{"formula": "amorphous InGaZnO4", "case": "O atom (bonded to 1 In, 1 Ga and 1 Zn at 1.83 to 2.07 Å), defect-free, quenched sample 4", "xc": "LAK on r2SCAN geometries", "remark": "such values missed their lab check; a learned potential made the glass", "¹⁷O C_Q [MHz]": 4.31}